Computed values

Ti3MoIr (Cmcm, orthorhombic), (0 0 1) facet, slab thickness = 4.4 Å / GGA-PBEsol / surface formation energy: 2.38 J m-2
Fe4Pt3Ni (P4/mmm, tetragonal), (1 1 0) facet, slab thickness = 3.8 Å / PET-OMat-S (machine-learned potential) / surface formation energy: 2.16 J m-2
Rb3CoH6 (Fm-3m, cubic), (1 1 0) facet, slab thickness = 11.9 Å / LDA (remark: doubtful: it includes the strain energy of another functional's geometry) / surface formation energy: 0.42 J m-2
Pb2SeTe (Pmn21), (100) surface, 11.4 Å film / HSE / surface formation energy: 0.31 J m-2
LiVTiSe4 (Cm, monoclinic), (0 1 0) facet, slab thickness = 6.9 Å / MACE-MPA-0 (machine-learned potential) / surface formation energy: 0.37 J m-2
AgTeSe4 (P2/c), (110) surface, 7.9 Å film / r²SCAN (remark: doubtful: it includes the strain energy of another functional's geometry) / surface formation energy: 0.06 J m-2
BaAgSbSe3 (P2_1/m, monoclinic), (0 1 0) facet, slab thickness = 4.2 Å / optB88-vdW (remark: doubtful: it includes the strain energy of another functional's geometry) / surface formation energy: 0.54 J m-2
RhCo4Pt3 (C2/m, monoclinic), (0 1 0) facet, slab thickness = 4.0 Å / MACE-MPA-0 (machine-learned potential) / surface formation energy: 2.17 J m-2
PdNi2Au3Sn6 (P-3m1, trigonal), (10-10) facet, slab thickness = 3.6 Å / PET-OMat-S (machine-learned potential) / surface formation energy: 0.69 J m-2
Ag5Cu2 (C2/m, monoclinic), (1 0 0) facet, slab thickness = 9.5 Å / LDA (remark: doubtful: it includes the strain energy of another functional's geometry) / surface formation energy: 1.69 J m-2
CrAl12 (Im-3, cubic), (0 0 1) facet, slab thickness = 3.7 Å / GGA-PBEsol / surface formation energy: 1.33 J m-2
Ge3SeTe2 (P3m1, trigonal), (11-20) facet, slab thickness = 8.2 Å / PET-MAD-S 1.6 (machine-learned potential) / surface formation energy: 0.26 J m-2
Y2NiAs2 (P6_3/mmc, hexagonal), (11-20) facet, slab thickness = 8.1 Å / HSE (remark: doubtful: it includes the strain energy of another functional's geometry) / surface formation energy: 1.38 J m-2
Ca3La4 (I4/mmm, tetragonal), (1 0 1) facet, slab thickness = 7.4 Å / r²SCAN / surface formation energy: 0.68 J m-2
Ba2PdCuP2 (P-6m2), (11-20) surface, 8.3 Å film / SevenNet-0 (machine-learned potential) / surface formation energy: 0.51 J m-2
AgF2 (I4/mcm, tetragonal), (1 0 1) facet, slab thickness = 11.1 Å / r²SCAN (remark: doubtful: the cells may differ in a second way, such as a distortion that only some of them made, so their differences needn't come from the stated change) / surface formation energy: 0.49 J m-2